First-principles data

| crystal | system | method | shortest H···H distance between the molecule and an inhibitor [Å] | Mo height of the precursor above the pristine layer's top heavy atom [Å] | net Bader charge on the adsorbed molecule [e] |
|---|---|---|---|---|---|
| bare tungsten(110) | tricarbonyl(cycloheptatriene)molybdenum adsorbed on a full inhibitor layer of butanal (bound by butanal → C4H7O* + ½ H2; 4.0 per nm²), lateral cell area: 1.48 nm² | r²SCAN+rVV10 | 2.20 | 2.3 | -0.01 |